Compound & Space group & Theory & Remark & Excess enthalpy over a mechanical mixture of I-4 Cs2CdTiO4 and I-4 Tl2CdTiO4 [meV per atom] \\
\hline
CsTlCdTiO4 & I-4 & r2SCAN50+SOC & doubtful: it includes the strain energy of another functional's geometry & -1.170 \\
CsTl3Cd2Ti2O8 & P-4 & DFT-PBEsol & doubtful: the cell and its end members may not have kept one structure & 1.999 \\